An isolated 1.24 nm thick (111) slab of Cu (Fm-3m) (6 atomic layers, 300 K, current along [10-1]) was studied in DFT-r2SCAN (remark: not checked against measurements), where its ballistic conductance per width equals 19.3 G₀/nm, its ballistic conductance per cross-sectional area equals 1.21 ×10¹⁵ S/m², its ratio to the bulk's ballistic conductance per area equals 1.03 and its ratio to the bulk's conductivity (at the same constant relaxation time) equals 0.983. A free-standing 0.71 nm thick (111) film of Al3Sc (Pm-3m) (3 atomic layers, with 3.5 F atoms/nm² adsorbed in an ordered layer on the top face, 300 K, current along [1-21]) was studied in PBEsol on rescaled r2SCAN geometries (remark: not checked against measurements), where its ballistic conductance per width (Fermi level shifted by -0.2 eV) equals 3.35 G₀/nm, its ballistic conductance per width (Fermi level shifted by -0.1 eV) equals 2.63 G₀/nm, its ballistic conductance per width (Fermi level shifted by +0.1 eV) equals 3.52 G₀/nm and its ballistic conductance per width (Fermi level shifted by +0.2 eV) equals 3.68 G₀/nm. Within DFT-r2SCAN, an isolated 1.12 nm thick (10-10) slab of palladium silicide (Pd2Si) (P-62m) (14 atomic layers, both faces Pd-terminated and cut 0.34 Å above the next Si layer, 300 K, current along [1-210]) (remark: not checked against measurements) is found to have a ballistic conductance per width (Fermi level shifted by -0.2 eV) of 5.11 G₀/nm, a ballistic conductance per width (Fermi level shifted by -0.1 eV) of 3.90 G₀/nm, a ballistic conductance per width (Fermi level shifted by +0.1 eV) of 5.33 G₀/nm and a ballistic conductance per width (Fermi level shifted by +0.2 eV) of 5.40 G₀/nm. An isolated 1.07 nm thick (001) slab of titanium silicide (TiSi2) (Fddd) (with a the shortest axis and c the longest, 5 atomic layers, with 5.1 F atoms/nm² adsorbed in an ordered layer on the top face, 300 K, current along [1-10]) was studied in PBEsol on rescaled r2SCAN geometries (remark: not checked against measurements), where its ballistic conductance per width (Fermi level shifted by -0.2 eV) equals 5.60 G₀/nm, its ballistic conductance per width (Fermi level shifted by -0.1 eV) equals 4.66 G₀/nm, its ballistic conductance per width (Fermi level shifted by +0.1 eV) equals 4.76 G₀/nm and its ballistic conductance per width (Fermi level shifted by +0.2 eV) equals 5.86 G₀/nm. Within PBEsol + non-self-consistent spin-orbit coupling on rescaled r2SCAN geometries, an isolated 0.65 nm thick (11-20) slab of molybdenum phosphide (MoP) (P-6m2) (4 atomic layers, 300 K, current along [0001]) (remark: not checked against measurements) is found to have a ballistic conductance per width of 5.45 G₀/nm, a ballistic conductance per cross-sectional area of 0.657 ×10¹⁵ S/m², a ratio to the bulk's ballistic conductance per area of 0.867 and a ratio to the bulk's conductivity (at the same constant relaxation time) of 0.426. An isolated 0.67 nm thick (111) slab of Ir (Fm-3m) (3 atomic layers, with 7.8 H atoms/nm² adsorbed in an ordered layer on the top face, 300 K, current along [10-1]) was studied in PBEsol + non-self-consistent spin-orbit coupling on rescaled r2SCAN geometries (remark: not checked against measurements), where its ballistic conductance per width (Fermi level shifted by -0.2 eV) equals 12.6 G₀/nm, its ballistic conductance per width (Fermi level shifted by -0.1 eV) equals 12.5 G₀/nm, its ballistic conductance per width (Fermi level shifted by +0.1 eV) equals 12.2 G₀/nm and its ballistic conductance per width (Fermi level shifted by +0.2 eV) equals 11.9 G₀/nm. An isolated 1.07 nm thick (0001) slab of Ru (P6_3/mmc) (5 atomic layers, with 7.9 Cl atoms/nm² adsorbed in an ordered layer on the top face, 300 K, current along [1-100]) was studied in RPBE on rescaled r2SCAN geometries (remark: not checked against measurements; the adsorbed atoms are so close that they probably repel and overlap), where its ballistic conductance per width equals 19.8 G₀/nm, its ballistic conductance per cross-sectional area equals 1.43 ×10¹⁵ S/m², its ratio to the bulk's ballistic conductance per area equals 1.03, its ratio to the bulk's conductivity (at the same constant relaxation time) equals 0.761 and its ratio to the clean film's ballistic conductance (along the same crystal direction) equals 0.832. Within DFT-r2SCAN, an isolated 0.95 nm thick (111) slab of Au (Fm-3m) (4 atomic layers, 300 K, current along [10-1]) (remark: not checked against measurements) is found to have a ballistic conductance per width of 11.7 G₀/nm, a ballistic conductance per cross-sectional area of 0.954 ×10¹⁵ S/m², a ratio to the bulk's ballistic conductance per area of 1.06 and a ratio to the bulk's conductivity (at the same constant relaxation time) of 1.03.